DFT results

Calculations on orthorhombic Pt3AuO6 (Cmmm) with r2SCAN yield a Vzz at the Au nucleus of 19.5 ×10²¹ V/m², an Au-site field-gradient asymmetry parameter of 0.98, an Au quadrupolar coupling constant CQ (absolute value) of 258 MHz and a highest Au NQR frequency of 148 MHz. Calculations on tetragonal CaFeIrSi2 (I-4m2) with r2SCAN yield a Vzz at the Ir nucleus of 4.73 ×10²¹ V/m², an Ir-site field-gradient asymmetry parameter of 0.85, an Ir quadrupolar coupling constant CQ (absolute value) of 93.4 MHz and a highest Ir NQR frequency of 52.0 MHz. With r2SCAN, we obtain for Sc6PtAl3 (P21/m) a Vzz at the Pt nucleus of 7.73 ×10²¹ V/m² and a Pt-site field-gradient asymmetry parameter of 0.22. Calculations on Ca2RhPt3Sn4 (P-4m2) with r2SCAN yield a Vzz at the Rh nucleus of -1.27 ×10²¹ V/m² and a Rh-site field-gradient asymmetry parameter of 0.00. Calculations on tetragonal LaAu2 (I4_1/amd) with r2SCAN yield a Vzz at the Au nucleus of -30.8 ×10²¹ V/m² and an Au-site field-gradient asymmetry parameter of 0.99. Calculations on trigonal Rh2Pt (P-3m1) with r2SCAN yield a Vzz at the Rh nucleus of 0.26 ×10²¹ V/m², a Vzz at the Pt nucleus of 3.31 ×10²¹ V/m² and a Pt-site field-gradient asymmetry parameter of 0.00. With r2SCAN, we obtain for orthorhombic PtAgAu2 (Cmmm) a Vzz at the Pt nucleus of -6.20 ×10²¹ V/m², a Pt-site field-gradient asymmetry parameter of 0.28, a Vzz at the Au nucleus of 11.3 ×10²¹ V/m² and an Au-site field-gradient asymmetry parameter of 0.83. Calculations on orthorhombic ZrPd5Au2 (Pbam) with r2SCAN yield a Vzz at the Au nucleus of -9.63 ×10²¹ V/m² and an Au-site field-gradient asymmetry parameter of 0.17. With r²SCAN+rVV10, we obtain for Rb2HgIn2I6 (P-1) a Vzz at the Hg nucleus of -62.4 ×10²¹ V/m² and a Hg-site field-gradient asymmetry parameter of 0.09. Calculations on SrIrGaSn (R3m) with r2SCAN yield a Vzz at the Ir nucleus of 18.3 ×10²¹ V/m² and an Ir-site field-gradient asymmetry parameter of 0.00. With r2SCAN, we obtain for orthorhombic Ti2NbIr (Ama2) a Vzz at the Ir nucleus of 2.92 ×10²¹ V/m² and an Ir-site field-gradient asymmetry parameter of 0.93. Calculations on tetragonal MnRhAu2 (P4/mmm) with r2SCAN yield a Vzz at the Au nucleus of 11.9 ×10²¹ V/m², an Au-site field-gradient asymmetry parameter of 0.16, an Au quadrupolar coupling constant CQ (absolute value) of 157 MHz and a highest Au NQR frequency of 79.0 MHz. Calculations on orthorhombic Pt3Au2In8 (Cmmm) with r2SCAN yield a Vzz at the Au nucleus of 6.96 ×10²¹ V/m², an Au-site field-gradient asymmetry parameter of 0.09, an Au quadrupolar coupling constant CQ (absolute value) of 92.1 MHz and a highest Au NQR frequency of 46.1 MHz. Calculations on rhombohedral Ba2AgAu6Ga (R-3m) with r2SCAN yield a Vzz at the Au nucleus of -25.7 ×10²¹ V/m², an Au-site field-gradient asymmetry parameter of 0.30, an Au quadrupolar coupling constant CQ (absolute value) of 340 MHz and a highest Au NQR frequency of 172 MHz. Calculations on monoclinic La3CoPt (P2_1/c) with r2SCAN yield a Vzz at the Pt nucleus of -24.8 ×10²¹ V/m² and a Pt-site field-gradient asymmetry parameter of 0.94. With r²SCAN+rVV10, we obtain for trigonal ordered Hg0.5Cd0.5Se (P3m1) a Vzz at the Hg nucleus of -0.40 ×10²¹ V/m², a Hg-site field-gradient asymmetry parameter of 0.00, a Hg quadrupolar coupling constant CQ (absolute value) of 3.78 MHz and a highest Hg NQR frequency of 1.89 MHz. Calculations on monoclinic Ca4NiAu (C2/c) with r2SCAN yield a Vzz at the Au nucleus of 7.03 ×10²¹ V/m² and an Au-site field-gradient asymmetry parameter of 0.29. Calculations on Nb2RuAu (P4/mmm) with r2SCAN yield a Vzz at the Nb nucleus of -0.27 ×10²¹ V/m², a Nb-site field-gradient asymmetry parameter of 0.21, a Nb quadrupolar coupling constant CQ (absolute value) of 2.07 MHz, a highest Nb NQR frequency of 0.343 MHz and a Vzz at the Ru nucleus of -1.35 ×10²¹ V/m². With r2SCAN, we obtain for Fr2Hg2F7 (C2/m) a Vzz at the Hg nucleus of -22.6 ×10²¹ V/m², a Hg-site field-gradient asymmetry parameter of 0.07, a Hg quadrupolar coupling constant CQ (absolute value) of 211 MHz and a highest Hg NQR frequency of 106 MHz. Calculations on orthorhombic Y11Ir4In9 (Cmmm) with r2SCAN yield a Vzz at the Ir nucleus of 36.4 ×10²¹ V/m², an Ir-site field-gradient asymmetry parameter of 0.44, an Ir quadrupolar coupling constant CQ (absolute value) of 718 MHz and a highest Ir NQR frequency of 370 MHz. With r2SCAN, we obtain for tetragonal YAuOTe (P4/nmm) a Vzz at the Au nucleus of 3.90 ×10²¹ V/m², an Au-site field-gradient asymmetry parameter of 0.00, an Au quadrupolar coupling constant CQ (absolute value) of 51.6 MHz and a highest Au NQR frequency of 25.8 MHz. With r2SCAN, we obtain for monoclinic KAu(N3)4 (C2/c) a Vzz at the Au nucleus of 18.5 ×10²¹ V/m² and an Au-site field-gradient asymmetry parameter of 0.05. With r2SCAN, we obtain for monoclinic Ba8PdAgAu2 (P2/m) a Vzz at the Au nucleus of 5.23 ×10²¹ V/m², an Au-site field-gradient asymmetry parameter of 0.70, an Au quadrupolar coupling constant CQ (absolute value) of 69.1 MHz and a highest Au NQR frequency of 37.2 MHz. With r2SCAN, we obtain for hcp Au (P6_3/mmc) a Vzz at the Au nucleus of 1.74 ×10²¹ V/m², an Au-site field-gradient asymmetry parameter of 0.00, an Au quadrupolar coupling constant CQ (absolute value) of 23.0 MHz and a highest Au NQR frequency of 11.5 MHz. Calculations on monoclinic Pd6Ag5Au (C2/m) with r2SCAN yield a Vzz at the Au nucleus of -6.45 ×10²¹ V/m², an Au-site field-gradient asymmetry parameter of 0.05, an Au quadrupolar coupling constant CQ (absolute value) of 85.4 MHz and a highest Au NQR frequency of 42.7 MHz. With r²SCAN+rVV10, we obtain for monoclinic AuSnSbTe3 (P2_1/m) a Vzz at the Au nucleus of -9.09 ×10²¹ V/m², an Au-site field-gradient asymmetry parameter of 0.96, an Au quadrupolar coupling constant CQ (absolute value) of 120 MHz and a highest Au NQR frequency of 68.7 MHz. With r2SCAN, we obtain for LaAuGa (C2/m) a Vzz at the Au nucleus of 31.5 ×10²¹ V/m² and an Au-site field-gradient asymmetry parameter of 0.44. Calculations on rhombohedral Pt3GaB (R32) with r2SCAN yield a Vzz at the Pt nucleus of 9.05 ×10²¹ V/m² and a Pt-site field-gradient asymmetry parameter of 0.68. With r2SCAN, we obtain for monoclinic Sr8CuAu2 (C2/m) a Vzz at the Au nucleus of -10.3 ×10²¹ V/m² and an Au-site field-gradient asymmetry parameter of 0.25. With r2SCAN, we obtain for double perovskite Pr2MgIrO6 a Vzz at the Ir nucleus of -28.7 ×10²¹ V/m² and an Ir-site field-gradient asymmetry parameter of 0.15. With r2SCAN, we obtain for orthorhombic NiPt2Zn (Pmmm) a Vzz at the Pt nucleus of 12.1 ×10²¹ V/m² and a Pt-site field-gradient asymmetry parameter of 0.05. With r2SCAN, we obtain for rhombohedral La6Mg3N (R-3m) a Vzz at the Mg nucleus of 0.70 ×10²¹ V/m², a Mg-site field-gradient asymmetry parameter of 0.87, a Mg quadrupolar coupling constant CQ (absolute value) of 3.37 MHz and a highest Mg NQR frequency of 0.911 MHz.